Computed values

When ZnCd₂Ga₂GeO₈ [Cm] is calculated with SevenNet-0 (machine-learned potential) (remark: doubtful: the cell and its end members may not have kept one structure), the mixing energy relative to Cd₃Ga₂GeO₈ and Zn₃Ga₂GeO₈ in the Cm structure is -14.00 meV per atom. When Zn₂CdGa₂GeO₈ [Cm] is calculated with DFT-PBE, the mixing energy relative to Cd₃Ga₂GeO₈ and Zn₃Ga₂GeO₈ in the Cm structure is 19.58 meV per atom.